Calculated properties

## TiMo3Se5Te3 (space group P1), neutral Se interstitial, 24-atom cell, from the pure elements
vdW-DF-cx results
remark: doubtful: it includes the strain energy of another functional's geometry
E_f: 1.77 eV

## Hf5TaC4N2 (space group P-3m1), neutral N vacancy, 36-atom cell, from the pure elements
SevenNet-0 (machine-learned potential) results
E_f: 3.24 eV

## trigonal NbTi2C3 (space group P-3m1), neutral carbon vacancy (next to 3 Nb and 3 Ti), 24-atom cell, from the pure elements
PET-OMAD-S (machine-learned potential) results
E_f: 0.86 eV

## triclinic InAl2B2As5 (space group P1), neutral boron vacancy (site 2 of 2), 30-atom cell, from the pure elements
r²SCAN results
E_f: 0.81 eV

## HfNbCN (space group P3m1), neutral Hf vacancy (next to 6 N), 32-atom cell, from the pure elements
r²SCAN results
E_f: 3.62 eV

## Ti6NbMoC4 (space group R3m), neutral Ti vacancy (site 1 of 2), 24-atom cell, from the pure elements
r2SCAN+SOC results
remark: doubtful: it includes the strain energy of another functional's geometry
E_f: 4.17 eV

## rhombohedral Na2AgPbCl6 (space group R3), neutral chlorine vacancy (site 2 of 2), 30-atom cell, from the pure elements
r2SCAN+rVV10 results
E_f: 1.00 eV

## rhombohedral Sc3In3AlN7 (space group R3m), neutral aluminum antisite on the scandium site (site 3 of 3), 42-atom cell, from the pure elements
GGA-PBEsol results
E_f: 1.92 eV

## tetragonal ZrNi4P2 (space group P42/mnm), neutral zirconium vacancy, 28-atom cell, from the pure elements
PET-OMat-S (machine-learned potential) results
E_f: 3.63 eV

## triclinic Cd3B2O6 (space group P-1), neutral native cadmium interstitial, 44-atom cell, from the pure elements
MACE-MPA-0+D3(BJ) (machine-learned potential) results
E_f: 1.75 eV

## tetragonal Mg5Rh4In (space group P4/mmm), neutral native magnesium interstitial, 40-atom cell, from the pure elements
r2SCAN+rVV10 results
remark: doubtful: it includes the strain energy of another functional's geometry
E_f: 2.87 eV

## SnGeTe2 (space group Pm), neutral Ge-on-Sn antisite (site 2 of 2), 32-atom cell, from the pure elements
PET-OMAD-S (machine-learned potential) results
E_f: 0.36 eV